Computed values

interstitial O near the interface of SiO2 on 4H-SiC(11-20), 7.4 Å into the 4H-SiC from interface 2, bonded to 1 C + 2 Si at charge +2, bonded to 4 Si at charge -2 by HISS (remark: one site in one model; the same calculation in HSE06 missed its lab check) -> Fermi level above the 4H-SiC VBM at which charge states +1 and 0 have equal formation energy 0.64 eV